OH-terminated amorphous SiO₂ (4.1 OH nm⁻²), (ethylcyclopentadienyl)(pyrrolyl)ruthenium adsorbed on a full inhibitor layer of acetic acid (bound by AcOH + OH* → C2H3O2* + H2O; 3.4 per nm²), less one molecule per cell,, 1.45 nm² surface unit cell, gas-phase pressure of 10 Pa | transition-state theory on ωB97M-V//r2SCAN+rVV10 (remark: not checked against measurements; one patch of a glass that a learned potential made; the slab has a lower form; with estimated vibrations) | log10 of the equilibrium fractional coverage by the intact molecule at 250 °C, ignoring reactions: -4.8
bare W(110), tricarbonyl(trimethylenemethane)ruthenium adsorbed on a full inhibitor layer of butylphosphonic acid (bound by BuPO3H2 → PC4H10O3* + ½ H2; 5.4 per nm²), less one molecule per cell,, 1.48 nm² cell, gas at 10 Pa | transition-state theory on rev-vdW-DF2//r2SCAN+rVV10 (remark: not checked against measurements; the reference layer relaxed to a lower form; with estimated vibrations) | log10 of the equilibrium fractional coverage by the intact molecule at 250 °C, ignoring reactions: -11.1